Calculated properties

Calculations on Cd on Ni's site in NiSi (Pnma) (rich limits set by the pure elements or spontaneous vacancies, ignoring other compounds) with r2SCAN (remark: not checked against measurements) yield a dissolution energy of Cd from bulk Cd (Ni-rich) of 3.65 eV and a dissolution energy of Cd from bulk Cd (Si-rich) of 2.70 eV. With r2SCAN, we obtain for a tantalum dopant on a molybdenum site (TaMo) in Mo₃Si (Pm3̄n) (element-rich limits at μi = μi(pure element) or where a vacancy formation energy reaches zero, other compounds neglected) (remark: not checked against measurements) a dissolution energy of Ta from bulk Ta (Mo-rich) of -0.26 eV and a dissolution energy of Ta from bulk Ta (Si-rich) of -0.70 eV. Calculations on V on Hf's site in HfB2 (P6/mmm) with r2SCAN (remark: not checked against measurements; may not be converged with the cell's size) yield a heat of solution of vanadium (references: bulk V and bulk Hf) of 1.69 eV. Calculations on interstitial gold (Auᵢ) in N₃Ta₄ (I4/mmm) (vacancy-ordered B1 superstructure) with optB86b-vdW on r2SCAN geometries (remark: not checked against measurements) yield an Au defect formation energy (reference: elemental bulk Au) of 5.79 eV. Calculations on an extra Ag atom in hydrogenated amorphous silicon carbonitride (SiCN:H) with 39% H (charge +2, Fermi level at mid-gap, mean over cells' lowest sites) with r2SCAN (remark: not checked against measurements; the glass is a bond-switching model; charge or spin leaves the guest in some cells) yield an E_sol vs. bulk Ag of 4.72 eV and a formation energy with μ_Ag set to the energy of an isolated Ag atom of 1.85 eV. With optB86b-vdW on r2SCAN geometries, we obtain for an iron dopant on a scandium site (FeSc) in AlSc (Pm3̄m) (element-rich limits at μi = μi(pure element) or where a vacancy formation energy reaches zero, other compounds neglected) (remark: not checked against measurements; may not be converged with the cell's size) a dissolution energy of Fe from bulk Fe (Sc-rich) of 1.36 eV and a dissolution energy of Fe from bulk Fe (Al-rich) of 0.40 eV. Calculations on a beryllium dopant on a silicon site (BeSi) in NbSi₂ (P6₂22) (element-rich limits at μi = μi(pure element) or where a vacancy formation energy reaches zero, other compounds neglected) with RPBE on r2SCAN geometries (remark: not checked against measurements) yield a dissolution energy of Be from bulk Be (Nb-rich) of -0.08 eV and a dissolution energy of Be from bulk Be (Si-rich) of 0.71 eV. Calculations on the bound I–vacancy pair, with the vacancy on the N site, in HfN (Fm3̄m) (I adjacent to 6 Hf and 12 N, including the cost of creating the vacancy, HI as I source with H₂ as by-product, elemental reservoir for the removed N) with r2SCAN (remark: not checked against measurements; the small cell strains the trapped impurity, raising its energy) yield a solution energy E_sol excluding zero-point energy of 11.89 eV and an E_sol (with ZPE) of 11.93 eV. Calculations on Sb on W's site in W2C (P-31m) with PBEsol on r2SCAN geometries (remark: not checked against measurements) yield a heat of solution of antimony (references: bulk Sb and bulk W) of 4.33 eV. With RPBE on r2SCAN geometries, we obtain for Pd on Co's site in CoSi2 (Fm-3m) (remark: not checked against measurements) a heat of solution of palladium (references: bulk Pd and bulk Co) of 0.61 eV. With r2SCAN, we obtain for interstitial chlorine (Clᵢ) in Si₃Ti₅ (P6₃/mcm) (most favorable site, Cl 6-fold coordinated to Ti, μ_Cl referenced to HCl consumed and H₂ formed) (remark: not checked against measurements) a solution energy E_sol excluding zero-point energy of -0.78 eV and an E_sol (with ZPE) of -0.77 eV. Calculations on Sc on Si's site in TiSi2 (Fddd) (rich limits set by the pure elements or spontaneous vacancies, ignoring other compounds) with optB86b-vdW on r2SCAN geometries (remark: not checked against measurements) yield a dissolution energy of Sc from bulk Sc (Ti-rich) of 0.21 eV and a dissolution energy of Sc from bulk Sc (Si-rich) of 1.03 eV. Calculations on an extra Rh atom in amorphous Sc2O3 (charge -1, Fermi level at mid-gap, mean over cells' lowest sites) with DD-PBE0 on r2SCAN geometries (remark: not checked against measurements; a learned potential made the glass; the glass settled further in some cells) yield a formation energy with μ_Rh set to the energy of an isolated Rh atom of -1.22 eV. Calculations on a germanium dopant on a carbon site (GeC) in CNTi₂ (I4₁/amd) (ordered alloy) with optB86b-vdW on r2SCAN geometries (remark: not checked against measurements) yield a dissolution energy of Ge with bulk Ge and diamond as reference states of 4.59 eV. Calculations on Zr on Al's site in Al3Sc (Pm-3m) with r2SCAN (remark: not checked against measurements) yield a heat of solution of zirconium (references: bulk Zr and bulk Al) of 1.16 eV. With optB86b-vdW on r2SCAN geometries, we obtain for a sodium dopant on a silicon site (NaSi) in NiSi₂ (Fm3̄m) (remark: not checked against measurements) a heat of solution of sodium (references: bulk Na and bulk Si) of 1.03 eV. Calculations on Y interstitial in a-AlN (in charge state +3, EF = (E_VBM + E_CBM)/2, averaged over the most favourable site per cell) with PBEsol on r2SCAN geometries (remark: not checked against measurements; a learned potential made the glass) yield an E_sol vs. bulk Y of -0.20 eV and a formation energy with μ_Y set to the energy of an isolated Y atom of -4.81 eV. Calculations on Sn_i in a-SiCN:H ([H] = 21 at.%) (in charge state +4, EF = (E_VBM + E_CBM)/2, averaged over the most favourable site per cell) with PBEsol on r2SCAN geometries (remark: not checked against measurements; the glass is a bond-switching model; charge or spin leaves the guest in some cells; the guest binds to a flaw of the glass in some cells) yield an E_sol vs. bulk Sn of 4.70 eV and a formation energy with μ_Sn set to the energy of an isolated Sn atom of 1.14 eV. With r2SCAN, we obtain for Bi on N's site in V2N (P-31m) (the lowest of the inequivalent sites, rich limits set by the pure elements or spontaneous vacancies, ignoring other compounds) (remark: not checked against measurements) a dissolution energy of Bi from bulk Bi (V-rich) of 7.72 eV and a dissolution energy of Bi from bulk Bi (N-rich) of 11.00 eV. With r2SCAN, we obtain for the bound F–vacancy pair, with the vacancy on the Ta site, in N₆Ta₅ (P6₃/mcm) (lowest-energy Ta site, F coordinated by 2 Ta and 4 N, vacancy formation energy included, F from HF with H₂ released, Ta referenced to the pure element) (remark: not checked against measurements; the real crystal is probably full of vacancies, unlike this ideal one; a site further from the vacancy may bind it more) a solution energy E_sol excluding zero-point energy of 2.25 eV and an E_sol (with ZPE) of 2.22 eV. Calculations on Ge interstitial in a-La₂O₃ (in charge state +2, EF = (E_VBM + E_CBM)/2, averaged over the most favourable site per cell) with PBEsol on r2SCAN geometries (remark: not checked against measurements; a learned potential made the glass; the glass settled further in some cells; this method may prefer other sites) yield an E_sol vs. bulk Ge of -0.91 eV and a formation energy with μ_Ge set to the energy of an isolated Ge atom of -5.06 eV. With RPBE on r2SCAN geometries, we obtain for interstitial osmium (Osᵢ) in IrSi (Pnma) (remark: not checked against measurements) an Os defect formation energy (reference: elemental bulk Os) of 2.58 eV. Calculations on a titanium dopant on a silicon site (TiSi) in Ni₂Si (Pnma) with optB86b-vdW on r2SCAN geometries (remark: not checked against measurements) yield a heat of solution of titanium (references: bulk Ti and bulk Si) of 0.45 eV. With r2SCAN+rVV10, we obtain for one triplet O2 molecule in a-Ga₂O₃ (most stable site in a single supercell, center 2.59 Å from the nearest unperturbed host atom, shortest guest–host distance d(O–O) = 2.58 Å) (remark: not checked against measurements; a learned potential made the glass; the search can miss sites where the gas takes an electron or reacts) a dissolution energy (referenced to the free gas, negative if favorable) of -0.06 eV and a ZPE correction to E_sol of 0.04 eV. With PBEsol on rescaled r2SCAN geometries, we obtain for interstitial carbon (Cᵢ) in Si₂Zr (Cmcm) (energetically preferred site, relative to C in diamond) (remark: not checked against measurements) a solution energy E_sol excluding zero-point energy of 2.80 eV. With PBE0-D3(BJ) on r2SCAN+rVV10 geometries, we obtain for one Xe atom in a-GeS₂ (lowest-energy site in one cell, centered 3.11 Å from the nearest atom of the pristine glass, shortest contact Xe–Ge 3.43 Å) (remark: not checked against measurements; a learned potential made the glass) a dissolution energy (referenced to the free gas, negative if favorable) of -0.18 eV. With optB86b-vdW on r2SCAN geometries, we obtain for interstitial Re in TaB2 (P6/mmm) (remark: not checked against measurements; it pushes an atom of B off its site) a Re defect formation energy (reference: elemental bulk Re) of 8.21 eV. With RPBE on r2SCAN geometries, we obtain for an antimony dopant on an aluminum site (SbAl) in AlCTa₂ (P6₃/mmc) (remark: not checked against measurements) a heat of solution of antimony (references: bulk Sb and bulk Al) of 1.04 eV. Calculations on Y on Al's site in NiAl (Pm-3m) (rich limits set by the pure elements or spontaneous vacancies, ignoring other compounds) with PBEsol on r2SCAN geometries (remark: not checked against measurements) yield a dissolution energy of Y from bulk Y (Ni-rich) of 0.64 eV and a dissolution energy of Y from bulk Y (Al-rich) of 1.76 eV. With PBEsol on r2SCAN geometries, we obtain for Hf on Si's site in Ni3Si (Pm-3m) (remark: not checked against measurements) a heat of solution of hafnium (references: bulk Hf and bulk Si) of 0.67 eV. Calculations on La on Cu's site in Cu (Fm-3m) with optB86b-vdW on r2SCAN geometries (remark: not checked against measurements) yield a La defect formation energy (reference: elemental bulk La) of 1.77 eV. With HSE06 on r2SCAN geometries, we obtain for Ru interstitial in a-Y₂Si₂O₇ (in charge state +4, EF = (E_VBM + E_CBM)/2, averaged over the most favourable site per cell) (remark: not checked against measurements; a learned potential made the glass) a formation energy with μ_Ru set to the energy of an isolated Ru atom of -1.01 eV.